DFT results

Formula & Symmetry & Functional & Result \\
\hline
monoclinic TiBa$_{2}$O$_{4}$ & - & DFT (r2SCAN) & theoretical direct band gap 4.92 eV; theoretical band gap including spin-orbit coupling 4.80 eV \\
Cd$_{2}$K$_{2}$O$_{3}$ & P2$_{1}$/c, monoclinic & hybrid DFT (HSE06) & theoretical direct band gap 1.93 eV \\
SnLiF$_{5}$ & C2/c, monoclinic & hybrid DFT (HSE06) & theoretical direct band gap 6.89 eV \\
SrBiSbO6 & P312 & hybrid DFT (HSE06) & theoretical direct band gap 3.44 eV; theoretical band gap including spin-orbit coupling 3.33 eV \\
CdMg$_{2}$O$_{3}$ & P-3m1, trigonal & hybrid DFT (HSE06) & theoretical direct band gap 3.83 eV; theoretical band gap including spin-orbit coupling 3.65 eV \\
dolomite-type BaTi(BO3)2 & R-3 & hybrid DFT (HSE06) & theoretical direct band gap 4.36 eV; theoretical band gap including spin-orbit coupling 4.34 eV; ρ 4.16 g cm⁻³; formation energy ΔE$_{cp}$ relative to the most competing phases 1 meV atom⁻¹ \\
hexagonal InGdO$_{3}$ & - & hybrid DFT (HSE06) & theoretical direct band gap 3.71 eV; ρ 7.39 g cm⁻³; formation energy ΔE$_{cp}$ relative to the most competing phases -9 meV atom⁻¹ \\
InBi$_{3}$O$_{7}$ & C222$_{1}$, orthorhombic & hybrid DFT (HSE06) & theoretical direct band gap 0.53 eV; theoretical band gap including spin-orbit coupling 0.41 eV; ρ 8.97 g cm⁻³; formation energy ΔE$_{cp}$ relative to the most competing phases 126 meV atom⁻¹ \\